Calculated properties

a single Cu adatom on Rh(111) with a quarter monolayer of Cl; GGA-PBEsol (remark: the added element's arrangement is assumed); nearest-neighbor Cl distance at the saddle point of the minimum-barrier hop: 2.14 angstrom; adatom z coordinate at the saddle point of the easiest hop, with the clean surface's topmost atom at z = 0: 0.24 angstrom; Bader charge at the transition state of the lowest-barrier hop: 0.47 e; magnitude of the adatom's Hirshfeld magnetic moment (spin only) at the easiest hop's transition state: 0.00 μB
individual Cu adatom on Ir(111) in the presence of 0.25 ML of coadsorbed Cl; GGA-PBEsol (remark: it has partly or wholly broken a bond of the surface; the added element's arrangement is assumed); nearest-neighbor Cl distance at the saddle point of the minimum-barrier hop: 2.11 angstrom; adatom z coordinate at the saddle point of the easiest hop, with the clean surface's topmost atom at z = 0: 0.06 angstrom; Bader charge at the transition state of the lowest-barrier hop: 0.42 e; magnitude of the adatom's Hirshfeld magnetic moment (spin only) at the easiest hop's transition state: 0.00 μB
single Cu adatom on 0.25 ML Cl/Cu(100); r2SCAN+rVV10 (remark: the added element's arrangement is assumed); nearest-neighbor Cl distance at the saddle point of the minimum-barrier hop: 2.14 angstrom; adatom z coordinate at the saddle point of the easiest hop, with the clean surface's topmost atom at z = 0: 0.38 angstrom; Bader charge at the transition state of the lowest-barrier hop: 0.54 e; magnitude of the adatom's Hirshfeld magnetic moment (spin only) at the easiest hop's transition state: 0.00 μB